As2SO2 (P1), P1 order with 44% unlike pairs by r²SCAN+D3(BJ) → V/N 19.7 Å³/atom
TiC (P63/mmc) by rSCAN → DOS within ~0.2 eV of E_F 0.239 states/eV per atom, average Fermi velocity 4.502 10⁵ m/s
Sn3Ge3SeS3Te2 (P1), P1 order with 50% unlike pairs by TM (remark: doubtful: it includes the strain energy of another functional's geometry) → ΔH_f -0.28 eV per atom
MnFeCoPd (I-4m2) by GGA-PBEsol (remark: not the ground state) → elastic tensor component C12 137.5 GPa, elastic tensor component C13 155.3 GPa, elastic tensor component C33 342.4 GPa, elastic tensor component C44 130.4 GPa, largest single-site spin moment (m_max) 2.227 μB, Poisson's ratio (Voigt–Reuss–Hill average) 0.279
MnPt2Sb (Fm-3m) by WC (remark: doubtful: it includes the strain energy of another functional's geometry) → ΔH_f -0.18 eV per atom
WPt7 (Fm-3m) by GGA-PBEsol → V/N 15.1 Å³/atom
Ni5Sn (Cmmm) by r²SCAN → DOS within ~0.2 eV of E_F 1.364 states/eV per atom
LaCoGa6 (P4/mmm) by r²SCAN → V/N 17.9 Å³/atom
tetragonal CsAuBr3 perovskite (I4/mmm), -1.6% biaxial strain in the (001) plane by revTPSS → electron effective mass m* 0.14 m0
Sb3GaPAs3 (Cm) by GGA-PBEsol → density 5.564 g/cm³, average nearest-neighbor distance 2.572 Å, a 16.31 Å, lattice parameter b 3.916 Å, cell length c 6.580 Å, interaxial angle β in the conventional cell 101.2 degrees
ordered ZnS0.6Se0.4 (R3m), -2.25% uniaxial strain along [0001] by r²SCANh → computed lowest direct bandgap 2.782 eV
BaSnBi2 (Cmcm) by GGA-PBEsol (remark: doubtful) → DOS within ~0.2 eV of E_F 0.419 states/eV per atom